{"compound": "rs-ZnO with 12.5% Y and 6.25% charge-compensating vacancies on the cation sites", "system": "zero stress, one Zn39Y6O48 special quasirandom structure (SQS)", "method": "r2SCAN", "remark": "the same calculation in HSE06 missed its lab check", "calculated band gap (counting any defect levels) [eV]": 2.03}
{"compound": "bare wurtzite ZnO(10-10)", "system": "reaction SiH2Cl2 → SiH2Cl* + Cl* (dissociative adsorption), cell area 1.34 nm²", "method": "HSE06-D3(BJ)//r²SCAN+rVV10", "remark": "not checked against measurements; the path is probably at a poor site", "reaction energy (from the separated reactants to the product) [eV]": -2.58}
{"compound": "amorphous In-Ga-Zn-O (In:Ga:Zn = 2:3:1)", "system": "O atom (bonded to 3 Ga; 2.28 Å from the defect) at an O vacancy holding two H (charge +2; as one H on metal and a hydroxyl; the missing O was bonded to 2 In and 2 Ga; nearest metals Ga at 1.9 Å, Ga at 2.4 Å, In at 2.5 Å, In at 3.0 Å and In at 3.4 Å)", "method": "r2SCAN", "remark": "such values missed their lab check; a learned potential made the glass", "quadrupole coupling C_Q of ¹⁷O [MHz]": 3.88, "field-gradient asymmetry η": 0.83}
{"compound": "solid W(C9H14N2)(CO)5 (C9H14N2 has SMILES C=CCN1[C-]=[N+](CC=C)CC1)", "system": "molecular crystal, space group P21/c, Z = 4 in the primitive cell", "method": "rev-vdW-DF2", "density [g/cm³]": 2.017, "lattice constant along the unique axis [Å]": 10.638, "lowest optical phonon wavenumber at Γ [cm-1]": 25}
{"compound": "HfS2 (P-3m1) with N on 2.08% of the S sites (6.2×10²⁰ cm⁻³)", "system": "bulk layered crystal, periodic array of neutral dopants, at the undoped r2SCAN+rVV10 lattice, no spin-orbit coupling", "method": "LAK on r²SCAN+rVV10 geometries", "remark": "not checked against measurements", "band velocity relative to the undoped band's (corrected for the array's band folding, at the Fermi surface)": 0.93, "spectral weight kept by the unfolded band (at the Fermi surface) [%]": 93, "share of the band on N (at the Fermi surface) [%]": 0.6, "share of the band on the replaced atom before doping (at the Fermi surface) [%]": 2.0}
{"compound": "chlorine-terminated Ge(001)-2×1 surface", "system": "reaction GeCl2(g) + Cl* → GeCl3* (insertion in a surface bond) at a surface Ge atom, 2.56 nm² supercell", "method": "HSE06-D3(BJ)//r²SCAN+rVV10", "remark": "not checked against measurements", "activation barrier (from the adsorbed state) [eV]": 0.54, "transition-state energy (relative to the separated reactants) [eV]": 0.11, "reverse barrier [eV]": 1.08, "overall barrier (largest rise from any state to a later one) [eV]": 0.54}
{"compound": "an O vacancy with added H and Cl near the interface of Si4O5N2 on Si(001)", "system": "0.3 Å into the amorphous Si4O5N2 from interface 1", "method": "TASK", "remark": "one site in one model; one charge is only metastable; its depth differs with its charge; the same calculation in HSE06 missed its lab check", "transition level above valence band of Si (+1/0) [eV]": -1.66}
{"compound": "HF attack on Si(OH)3-CH2SiH3 (a cluster representing SiC or SiCO) in water leading to Si–C cleavage", "system": "with 6 extra water molecules treated explicitly, 1 mol L⁻¹ etchant, via a dissociative pathway", "method": "ωB97M-V/C-PCM//B3LYP-D4", "remark": "this method missed its lab check", "Gibbs energy of the reactant complex relative to the separated reactants (25 °C) [kJ/mol]": 19.6, "Gibbs energy of the first transition state relative to the separated reactants (H transfer, 25 °C) [kJ/mol]": 157.7, "Gibbs energy of the first intermediate relative to the separated reactants (with the bond whole, 25 °C) [kJ/mol]": 150.4, "Gibbs energy of the second transition state relative to the separated reactants (Si-C breaks and 2 H transfers, 25 °C) [kJ/mol]": 166.4, "Gibbs energy of the second intermediate relative to the separated reactants (with the bond broken and nothing in its place, 25 °C) [kJ/mol]": 134.2, "Gibbs energy of the product complex relative to the separated reactants (25 °C) [kJ/mol]": -84.2}
{"compound": "unsupported (001) nanosheet comprising 6 cationic layers of orthorhombic Pca21-Hf0.5Zr0.5O2", "system": "polar axis c, Hf and Zr in alternate planes, 1×2 cell, with 2 × (OH⁻ added on the positive face and H⁺ added on the negative face), doped with 1 Si for Hf per 53 Å² cell, dopants in the outermost cation layer at the polarization's negative face", "method": "r²SCAN+rVV10", "remark": "not checked against measurements; includes a lasting rearrangement of the host", "mean change on doping in the bond vectors of cation layer 1 (counted from the polarization's positive face) [Å]": 0.01, "mean change on doping in the bond vectors of cation layer 2 (counted from the polarization's positive face) [Å]": 0.01, "mean change on doping in the bond vectors of cation layer 3 (counted from the polarization's positive face) [Å]": 0.02, "mean change on doping in the bond vectors of cation layer 4 (counted from the polarization's positive face) [Å]": 0.07, "mean change on doping in the bond vectors of cation layer 5 (counted from the polarization's positive face) [Å]": 0.31, "mean change on doping in the bond vectors of cation layer 6 (counted from the polarization's positive face) [Å]": 0.66}
{"compound": "Al in place of one N atom 2.1 Å below the TiN(100) surface", "method": "rev-vdW-DF2", "remark": "this method missed its lab check on pure metals; metastable, as a structure with a displaced host atom lies over 1 eV lower; reference state: run without spin, though it may be magnetic", "segregation energy (from the like site 4.3 Å deep, negative if this site is favored) [eV]": -0.44}
{"compound": "antipolar Pbca phase of Hf0.5Zr0.5O2 with Y and Ta substituted on 6.25% and 6.25% of the cation sites, respectively", "system": "coherent with the (001) plane of the polar phase at -2% biaxial strain, in its own most stable orientation, one SQS supercell (Hf14Zr14Y2Ta2O64)", "method": "r2SCAN", "remark": "not checked against measurements", "shortest edge of the pseudocubic cell [Å]": 4.960, "middle edge of the pseudocubic cell [Å]": 5.167, "longest edge of the pseudocubic cell [Å]": 5.259}
{"compound": "C GB diffusion in bcc Mo (along the Σ3(111)[1-10] STGB)", "method": "RPBE", "remark": "the same calculation in r2SCAN missed its lab check", "segregation energy from its most stable site in bulk Mo (negative if bound) [eV]": -2.22}
{"compound": "γ-InSe:As (R3m) with 2% of Se replaced by As (3.4 × 10^20 cm^-3)", "system": "3D bulk layered phase, charge-neutral ordered dopants, site bonded to 3 In, lower half of its layer along z, undoped r2SCAN+rVV10 cell, 3m dopant site, no spin-orbit", "method": "LAK on r²SCAN+rVV10 geometries", "remark": "the same calculation in HSE06 missed its lab check; another form is close in energy, and other methods may prefer it", "rise of the absorption edge (undoped host with as many holes in rigid bands) [eV]": 0.460, "optical effective mass (undoped host with as many holes in rigid bands) [m_e]": 0.504, "unscreened plasma energy (undoped host with as many holes in rigid bands) [eV]": 0.964}
{"compound": "Sn/Rh(110) (single adatom)", "method": "PBEsol", "distance to the nearest Rh atom (at the easiest hop's saddle) [Å]": 2.53, "height above the clean surface's outermost atom (at the easiest hop's saddle) [Å]": 1.51, "Bader charge (at the easiest hop's saddle) [e]": 0.53, "magnitude of its Hirshfeld spin moment (at the easiest hop's saddle) [μB]": 0.00}
{"compound": "SiCl3CH3 on (010)-oriented NiSi with a mixed Ni/Si terminating layer (crystal axes chosen so that b < a < c)", "method": "optB88-vdW//rev-vdW-DF2", "remark": "the same calculation in rev-vdW-DF2 missed its lab check", "adsorption energy (negative if bound) [eV]": -0.53, "formation energy (against CH4(g), SiH4(g), HCl(g) and H2(g)) [eV]": -2.99}
{"compound": "CuCl(110)", "system": "reaction Cu* + THF(g) → Cu(THF)* at a top Cu atom (originally bonded to 3 Cl), 1.60 nm² cell", "method": "r²SCAN+rVV10", "remark": "not checked against measurements; the whole slab distorted, so it may not be the real surface", "reaction energy of the ligand's uptake [eV]": -0.86}
{"compound": "Langmuir–Hinshelwood step NH3* + F* → NH2* + HF* on the (0001) surface of Ru precovered with 11.8 F per nm²", "system": "supercell area of 1.02 nm²", "method": "harmonic transition-state theory on r²SCAN+rVV10//rev-vdW-DF2", "remark": "the same calculation in rev-vdW-DF2 missed its lab check on clean surfaces' barriers", "log10 of the forward rate constant in s⁻¹ (200 °C, per site at unit coverages)": -2.5, "log10 of the forward rate constant in s⁻¹ (300 °C, per site at unit coverages)": 0.2, "log10 of the forward rate constant in s⁻¹ (400 °C, per site at unit coverages)": 2.1}
{"compound": "SiO2 on 4H-SiC(11-20)", "system": "Si vacancy with added 2 H (charge -2; 2.2 Å into the 4H-SiC from the interface; nearest its centre are H at 0.8 Å, H at 0.8 Å and C at 1.8 Å) in a stack", "method": "PBEsol on HSE06 geometries", "remark": "atoms' shifts narrowly missed their lab check; one small model of the interface", "initial-state Si 2p binding-energy shift caused by the defect (one atom 3.2 Å from the defect's centre, the lower in value of 2 sorts there) [eV]": -1.43, "initial-state Si 2p binding-energy shift caused by the defect (one atom 3.2 Å from the defect's centre, the higher in value of 2 sorts there) [eV]": -1.34, "initial-state O 1s binding-energy shift caused by the defect (one atom 3.3 Å from the defect's centre) [eV]": -1.23, "initial-state Si 2p binding-energy shift caused by the defect (mean over 2 atoms 3.3 Å from the defect's centre) [eV]": -1.25, "initial-state C 1s binding-energy shift caused by the defect (one atom 3.7 Å from the defect's centre) [eV]": -0.83}
{"compound": "Cu", "space_group": "Fm-3m", "system": "Mn-O pair (Mn on Cu's site and interstitial O), 108-site supercell, 3.05 Å apart, sharing 3 host neighbours, O beside 6 Cu", "method": "PBEsol on rescaled r²SCAN geometries", "remark": "not checked against measurements", "binding energy (positive if they attract) [eV]": -0.026}
{"compound": "bare Ti(0001)", "system": "ordered monolayer of the amine C4H11N (R-NH2 → RNH2*, R = butyl)", "method": "rev-vdW-DF2", "remark": "not checked against measurements; r2SCAN+rVV10's magnetism here may be an artefact; a small difference, which magnifies errors; at one density or more, without spin, though the layer may be magnetic", "reaction energy per added molecule (on going from 3.85 to 4.49 per nm², negative if favourable) [eV]": -1.1, "reaction energy per added molecule (on going from 4.49 to 5.39 per nm², negative if favourable) [eV]": -0.7}
{"compound": "elementary step Ti(CH3)Cl3* → TiCl3* + CH3* on the Si-terminated C54-TiSi2(111) slab bearing 17.6 H per nm²", "system": "supercell area of 1.36 nm²", "method": "harmonic transition-state theory on rev-vdW-DF2", "remark": "this method missed its lab check on clean surfaces' barriers; the layer has a lower arrangement that the search missed; the barrier may be far too high, as the path may not begin at the reactant's lowest pose; the surface itself rearranges; the layer rearranges into a higher form than its reference, and a lower one may exist; the search may have missed a lower arrangement of the layer; may include a further rebuilding of the surface; only an estimate, as no saddle converged; may be too fast, as any rise to the separated fragments isn't counted", "log10 of the reaction probability per collision from the gas (300 °C, if the layer doesn't block it)": -7.2}
{"compound": "hydroxylated α-Al2O3(0001) termination with 15.3 μ-OH/nm²", "system": "C atom (in a molecule with no bond to the surface; bonded to 3 H and Si; one of 3 alike) of intact adsorbed SiMe3(OMe), surface coverage 0.73 nm⁻²", "method": "r²SCAN+rVV10", "bond length C-H [Å]": 1.09, "bond length C-Si [Å]": 1.86, "height above the adsorbate-free surface's top heavy atom [Å]": 3.1}
{"compound": "indium gallium oxide (amorphous, 2 In per 1 Ga)", "system": "O atom (bonded to 1 In and 2 Ga; to 2 In and 2 Ga without the defect; 3.68 Å from the defect) at an O vacancy holding two H (charge +2; as one H on metal and a hydroxyl; the missing O was bonded to 1 In and 2 Ga; nearest metals Ga at 1.8 Å, Ga at 2.0 Å, In at 2.6 Å, In at 3.3 Å and In at 3.3 Å)", "method": "HSE06 on r²SCAN geometries", "remark": "such values missed their lab check; a learned potential made the glass; includes a lasting rearrangement of the glass", "quadrupole coupling C_Q of ¹⁷O [MHz]": -3.44}
{"compound": "P21/c monoclinic phase of HfO2 with Al dopants on 12.5% of cation sites and Mo co-dopants on 6.25%", "system": "zero stress, one Hf26Al4Mo2O64 special quasirandom structure (SQS)", "method": "r2SCAN", "remark": "not checked against measurements", "shortest edge of the pseudocubic cell [Å]": 5.068, "middle edge of the pseudocubic cell [Å]": 5.086, "longest edge of the pseudocubic cell [Å]": 5.316}
{"compound": "Zn/Ge co-doped rocksalt AlN with 8.33% Zn and 8.33% Ge on the cation sites", "system": "zero stress, one Al40Zn4Ge4N48 special quasirandom structure (SQS)", "method": "r²SCAN+rVV10", "mean Bader charge of Al [e]": 2.54, "mean Bader charge of Ge [e]": 2.19, "mean Bader charge of Zn [e]": 1.22, "mean Bader charge of N [e]": -2.40}
{"compound": "bare Si(100), with buckled dimers (p(2×2))", "system": "reaction Zr(NEtMe)4 → Zr(NEtMe)3* + NEtMe* (dissociative adsorption), 1.18 nm² cell", "method": "r²SCAN+rVV10", "remark": "crowded by its periodic images; the saddle covers only a later part of the step", "Zr-Si distance at the transition state (a bond that the reaction forms) [Å]": 2.87, "N-Si distance at the transition state (a bond that the reaction forms) [Å]": 1.78, "Zr-N distance at the transition state (a bond that the reaction breaks) [Å]": 3.18}
{"compound": "unsupported 8-cation-layer HfO2 (100) slab cleaved from the tetragonal P42/nmc phase", "system": "clean (2×1) slab, indexed to a 3.6 Å × 3.6 Å × 5.2 Å cell", "method": "r²SCAN+rVV10", "remark": "not checked against measurements; it may have no barrier to the lower form; only metastable", "mean bond length of O bound to 1 cation (at the face with the higher vacuum level) [Å]": 1.77, "mean Bader charge of O bound to 1 cation (at the face with the higher vacuum level) [e]": -1.07, "mean bond length of O bound to 2 cations (at the face with the higher vacuum level) [Å]": 2.01, "mean Bader charge of O bound to 2 cations (at the face with the higher vacuum level) [e]": -1.30, "mean bond length of O bound to 3 cations (at the face with the higher vacuum level) [Å]": 2.13, "mean Bader charge of O bound to 3 cations (at the face with the higher vacuum level) [e]": -1.30}
{"compound": "surface step Al(C2H5)2* + CuI* → Al(C2H5)2I* + Cu* on the Al/Cu-terminated (001) surface of η2-CuAl, indexed with b < c < a", "method": "rev-vdW-DF2", "remark": "this method puts whole depositions too far uphill", "reaction energy (each species adsorbed separately) [eV]": 0.25}
{"compound": "gas-phase electron-impact dissociative ionization SeH(NiPr2) + e⁻ → H⁺ + Se(NiPr2) + 2e⁻", "method": "CCSD(T)//ωB97X-D3(BJ)", "remark": "not checked against measurements", "thermochemical threshold energy at 0 K [eV]": 16.21}
{"compound": "monoclinic ZrO2", "space_group": "P21/c", "system": "Mg on Zr's site next to a vacancy of O, charge +1, spin 1/2, on the O site with 3 Zr at a mean 2.09 Å, about C1 symmetry, nucleus: Zr with 7 O at 2.05 to 2.31 Å, 2.31 Å from the atom with the most spin", "method": "HSE06", "remark": "this charge is never the stable one", "quadrupole coupling eQVzz/h of ⁹¹Zr [MHz]": -32.5, "field-gradient asymmetry η": 0.37, "net spin on the atom (in its Voronoi cell) [electrons]": -0.011, "net s spin on the atom (in its PAW sphere) [electrons]": -0.002, "net d spin on the atom (in its PAW sphere) [electrons]": -0.008}
{"compound": "magnesium oxide (MgO)", "system": "v(Mg) center, total spin moment of 1 μB in the -1 charge state and 0 μB in the -2 charge state", "method": "r2SCAN", "remark": "less sure for a partly filled level; such values missed their lab check", "effective phonon energy (charge -1, along the -1/-2 configuration coordinate) [meV]": 60, "relaxation energy (charge -2, from the geometry of charge -1) [eV]": 0.57, "Huang Rhys factor (charge -2, from the geometry of charge -1)": 6.8, "effective phonon energy (charge -2, along the -1/-2 configuration coordinate) [meV]": 72, "emission width at 0 K (electron capture at charge -1) [eV]": 0.53}
{"compound": "Ge on Si's site near the interface of pseudomorphic Si0.5Ge0.5 on Si(001)", "system": "7.5 Å into the Si from interface 1, at a site bonded to 4 Si, Fermi level at the VBM of Si0.5Ge0.5, against Ge and Si", "method": "HSE06", "remark": "one site in one model; not checked against measurements", "formation energy (charge 0) [eV]": 0.04}